Calculated properties

Compound & Case & Functional & Remark & Momentum-transfer cross section (at 100 eV) [Å²] & Momentum-transfer cross section (at 300 eV) [Å²] & Momentum-transfer cross section (at 1000 eV) [Å²] & Momentum-transfer cross section (at 3000 eV) [Å²] \\
\hline
single gas-phase pair of neutral La and Pb atoms & lowest-lying state found, classical elastic scattering, repulsive part of the interaction, vs. relative kinetic energy & scalar-relativistic PBE0 & not checked against measurements & 6.46 & 4.11 & 2.37 & 1.32 \\